Calculated properties

| Compound | Space group | Case | Theory | Remark | Result |
|---|---|---|---|---|---|
| hexagonal MgAuGa | P6̄2m | r2SCAN-relaxed structure | HSE06 hybrid DFT | - | specific Sharvin conductance, (0001) plane 0.547 ×10¹⁵ S/m²; specific Sharvin conductance, (101̄0) plane 0.481 ×10¹⁵ S/m²; specific Sharvin conductance, (112̄0) plane 0.483 ×10¹⁵ S/m²; specific Sharvin conductance, (101̄1) plane 0.572 ×10¹⁵ S/m² |
| tetragonal BaCu₈As₄ | I4/m | r2SCAN-relaxed structure | GGA-PBEsol | - | specific Sharvin conductance, (001) plane 0.473 ×10¹⁵ S/m²; specific Sharvin conductance, (100) plane 0.251 ×10¹⁵ S/m²; specific Sharvin conductance, (110) plane 0.256 ×10¹⁵ S/m²; specific Sharvin conductance, (101) plane 0.458 ×10¹⁵ S/m²; specific Sharvin conductance, (111) plane 0.442 ×10¹⁵ S/m² |
| orthorhombic Mo₂IrB₂ | Pnnm | at the r2SCAN equilibrium geometry, lattice constants ordered c < a < b | r2SCAN meta-GGA | - | specific Sharvin conductance, (001) plane 0.463 ×10¹⁵ S/m²; specific Sharvin conductance, (100) plane 0.425 ×10¹⁵ S/m²; specific Sharvin conductance, (010) plane 0.579 ×10¹⁵ S/m²; specific Sharvin conductance, (110) plane 0.516 ×10¹⁵ S/m²; specific Sharvin conductance, (101) plane 0.456 ×10¹⁵ S/m²; specific Sharvin conductance, (011) plane 0.484 ×10¹⁵ S/m² |
| ZrNiAl | P-62m | r2SCAN structure | r2SCAN meta-GGA | - | specific Sharvin conductance, (0001) plane 0.574 ×10¹⁵ S/m²; specific Sharvin conductance, (101̄0) plane 0.120 ×10¹⁵ S/m²; specific Sharvin conductance, (112̄0) plane 0.120 ×10¹⁵ S/m²; specific Sharvin conductance, (101̄1) plane 0.499 ×10¹⁵ S/m² |
| YPb3 | Pm-3m | r2SCAN structure | r2SCAN meta-GGA | - | specific Sharvin conductance, (001) plane 0.757 ×10¹⁵ S/m²; specific Sharvin conductance, (110) plane 0.733 ×10¹⁵ S/m²; specific Sharvin conductance, (111) plane 0.733 ×10¹⁵ S/m² |
| orthorhombic molybdenum diphosphide | Cmc2₁ | r²SCAN meta-GGA geometry, axes labelled b, c, a from longest to shortest | HSE06 hybrid DFT | - | specific Sharvin conductance, (001) plane 0.134 ×10¹⁵ S/m²; specific Sharvin conductance, (100) plane 0.116 ×10¹⁵ S/m²; specific Sharvin conductance, (010) plane 0.0614 ×10¹⁵ S/m²; specific Sharvin conductance, (110) plane 0.113 ×10¹⁵ S/m²; specific Sharvin conductance, (101) plane 0.120 ×10¹⁵ S/m²; specific Sharvin conductance, (011) plane 0.128 ×10¹⁵ S/m² |
| CrB-type yttrium monosilicide | Cmcm | - | GGA-PBEsol | not checked against measurements | specific Sharvin conductance, (111) plane 0.538 ×10¹⁵ S/m²; average Sharvin conductance per unit area over all plane orientations 0.441 ×10¹⁵ S/m² |
| MoPt2 | Immm | - | r2SCAN meta-GGA | not checked against measurements; the lattice has imaginary phonons at 295 K in one or more functionals | specific Sharvin conductance, (001) plane 0.611 ×10¹⁵ S/m²; specific Sharvin conductance, (100) plane 1.23 ×10¹⁵ S/m²; specific Sharvin conductance, (010) plane 0.762 ×10¹⁵ S/m²; specific Sharvin conductance, (110) plane 1.09 ×10¹⁵ S/m²; specific Sharvin conductance, (101) plane 1.19 ×10¹⁵ S/m²; specific Sharvin conductance, (011) plane 0.733 ×10¹⁵ S/m² |
| orthorhombic K₃Hg₁₁ | Immm | r2SCAN-optimized geometry with lattice parameters a < b < c | r2SCAN + SOC | - | specific Sharvin conductance, (111) plane 0.249 ×10¹⁵ S/m² |
| MnP-type PdSi | Pnma | - | GGA-PBEsol | not checked against measurements | specific Sharvin conductance, (001) plane 0.464 ×10¹⁵ S/m²; specific Sharvin conductance, (100) plane 0.604 ×10¹⁵ S/m²; specific Sharvin conductance, (010) plane 0.503 ×10¹⁵ S/m²; specific Sharvin conductance, (110) plane 0.547 ×10¹⁵ S/m²; specific Sharvin conductance, (101) plane 0.579 ×10¹⁵ S/m²; specific Sharvin conductance, (011) plane 0.507 ×10¹⁵ S/m² |
| lacunar spinel GaTa₄Se₈ | - | r2SCAN-relaxed structure | r2SCAN meta-GGA | - | specific Sharvin conductance, (001) plane 0.163 ×10¹⁵ S/m²; specific Sharvin conductance, (110) plane 0.154 ×10¹⁵ S/m²; specific Sharvin conductance, (111) plane 0.149 ×10¹⁵ S/m² |
| alpha-nickel diarsenide | - | r2SCAN-optimized geometry with lattice parameters a < b < c | r2SCAN meta-GGA | - | specific Sharvin conductance, (001) plane 0.148 ×10¹⁵ S/m²; specific Sharvin conductance, (100) plane 0.121 ×10¹⁵ S/m²; specific Sharvin conductance, (010) plane 0.124 ×10¹⁵ S/m²; specific Sharvin conductance, (110) plane 0.124 ×10¹⁵ S/m²; specific Sharvin conductance, (101) plane 0.130 ×10¹⁵ S/m²; specific Sharvin conductance, (011) plane 0.138 ×10¹⁵ S/m² |
| tetragonal MgHg₂ | I4/mmm | r2SCAN-relaxed structure | HSE06 hybrid DFT | - | specific Sharvin conductance, (001) plane 0.487 ×10¹⁵ S/m²; specific Sharvin conductance, (100) plane 0.612 ×10¹⁵ S/m²; specific Sharvin conductance, (110) plane 0.627 ×10¹⁵ S/m²; specific Sharvin conductance, (101) plane 0.607 ×10¹⁵ S/m²; specific Sharvin conductance, (111) plane 0.628 ×10¹⁵ S/m² |
| AlB2-type VB2 | P6/mmm | - | TASK | not checked against measurements | specific Sharvin conductance, (0001) plane 1.16 ×10¹⁵ S/m²; specific Sharvin conductance, (101̄0) plane 0.958 ×10¹⁵ S/m²; specific Sharvin conductance, (112̄0) plane 0.960 ×10¹⁵ S/m²; specific Sharvin conductance, (101̄1) plane 1.02 ×10¹⁵ S/m²; average Sharvin conductance per unit area over all plane orientations 1.02 ×10¹⁵ S/m² |
| TaNiP | Pnma | r2SCAN structure, axes b < a < c | LAK | - | specific Sharvin conductance, (001) plane 0.180 ×10¹⁵ S/m²; specific Sharvin conductance, (100) plane 0.171 ×10¹⁵ S/m²; specific Sharvin conductance, (010) plane 0.175 ×10¹⁵ S/m²; specific Sharvin conductance, (110) plane 0.177 ×10¹⁵ S/m²; specific Sharvin conductance, (101) plane 0.182 ×10¹⁵ S/m²; specific Sharvin conductance, (011) plane 0.176 ×10¹⁵ S/m² |
| cubic Ca₄Rh₃H₁₂ | Im3̄m | r2SCAN-relaxed structure | HSE06 hybrid DFT | - | specific Sharvin conductance, (001) plane 0.290 ×10¹⁵ S/m²; specific Sharvin conductance, (110) plane 0.356 ×10¹⁵ S/m²; specific Sharvin conductance, (111) plane 0.394 ×10¹⁵ S/m² |
| orthorhombic Au₃In | Pmmn | r²SCAN meta-GGA geometry, axes labelled b, c, a from longest to shortest | r2SCAN + SOC | - | specific Sharvin conductance, (111) plane 0.772 ×10¹⁵ S/m² |
| CrB-type niobium monoboride | - | at the r2SCAN equilibrium geometry, lattice constants ordered c < a < b | GGA-PBEsol | - | specific Sharvin conductance, (001) plane 0.582 ×10¹⁵ S/m²; specific Sharvin conductance, (100) plane 0.457 ×10¹⁵ S/m²; specific Sharvin conductance, (010) plane 0.569 ×10¹⁵ S/m²; specific Sharvin conductance, (110) plane 0.472 ×10¹⁵ S/m²; specific Sharvin conductance, (101) plane 0.508 ×10¹⁵ S/m²; specific Sharvin conductance, (011) plane 0.582 ×10¹⁵ S/m² |
| tetragonal ditungsten nitride | I4₁/amd | - | r2SCAN meta-GGA | not checked against measurements; the lattice has imaginary phonons at 295 K in one or more functionals | specific Sharvin conductance, (001) plane 0.731 ×10¹⁵ S/m²; specific Sharvin conductance, (100) plane 0.882 ×10¹⁵ S/m²; specific Sharvin conductance, (110) plane 0.877 ×10¹⁵ S/m²; specific Sharvin conductance, (101) plane 0.873 ×10¹⁵ S/m²; specific Sharvin conductance, (111) plane 0.876 ×10¹⁵ S/m²; average Sharvin conductance per unit area over all plane orientations 0.853 ×10¹⁵ S/m² |
| hexagonal LuNiPb | P6̄2m | r2SCAN-relaxed structure | LAK | - | specific Sharvin conductance, (0001) plane 0.518 ×10¹⁵ S/m²; specific Sharvin conductance, (101̄0) plane 0.159 ×10¹⁵ S/m²; specific Sharvin conductance, (112̄0) plane 0.155 ×10¹⁵ S/m²; specific Sharvin conductance, (101̄1) plane 0.467 ×10¹⁵ S/m² |
| hexagonal MoNiP | P6̄2m | r2SCAN-relaxed structure | r2SCAN + SOC | - | specific Sharvin conductance, (0001) plane 0.423 ×10¹⁵ S/m²; specific Sharvin conductance, (101̄0) plane 0.451 ×10¹⁵ S/m²; specific Sharvin conductance, (112̄0) plane 0.452 ×10¹⁵ S/m²; specific Sharvin conductance, (101̄1) plane 0.441 ×10¹⁵ S/m² |
| orthorhombic ScRhGe | Pnma | geometry optimized at the r²SCAN level, axis convention b < a < c | HSE06 hybrid DFT | - | specific Sharvin conductance, (001) plane 0.202 ×10¹⁵ S/m²; specific Sharvin conductance, (100) plane 0.181 ×10¹⁵ S/m²; specific Sharvin conductance, (010) plane 0.247 ×10¹⁵ S/m²; specific Sharvin conductance, (110) plane 0.229 ×10¹⁵ S/m²; specific Sharvin conductance, (101) plane 0.203 ×10¹⁵ S/m²; specific Sharvin conductance, (011) plane 0.247 ×10¹⁵ S/m² |
| PtTl2 | I4/mcm | r2SCAN structure | r2SCAN meta-GGA | - | specific Sharvin conductance, (001) plane 0.406 ×10¹⁵ S/m²; specific Sharvin conductance, (100) plane 0.503 ×10¹⁵ S/m²; specific Sharvin conductance, (110) plane 0.478 ×10¹⁵ S/m²; specific Sharvin conductance, (101) plane 0.427 ×10¹⁵ S/m²; specific Sharvin conductance, (111) plane 0.451 ×10¹⁵ S/m² |
| tetragonal LaRuSi | P4/nmm | r2SCAN-relaxed structure | r2SCAN meta-GGA | - | specific Sharvin conductance, (001) plane 0.522 ×10¹⁵ S/m²; specific Sharvin conductance, (100) plane 0.426 ×10¹⁵ S/m²; specific Sharvin conductance, (110) plane 0.436 ×10¹⁵ S/m²; specific Sharvin conductance, (101) plane 0.490 ×10¹⁵ S/m²; specific Sharvin conductance, (111) plane 0.468 ×10¹⁵ S/m² |